First-principles data

Calculations on MoS2 containing 10^20.5 Ta atoms/cm³, grown at 900 °C and anion richness 0.6 (0 = anion-poor, 1 = anion-rich) with r2SCAN yield a log10 hole carrier concentration (cm-3) of 20.50, a log₁₀(solubility/cm⁻³) of 20.75 and a thermodynamic supersaturation of -0.163 eV.